First-principles data

* PtTeSe [P3m1]: r2SCAN+rVV10 D(E$_{F}$) with spin-orbit interaction 0.30 per eV per atom
* NbMnPt2 [P4/mmm]: r2SCAN D(E$_{F}$) with spin-orbit interaction 0.28 per eV per atom, cohesive energy including spin-orbit coupling 5.58 eV/atom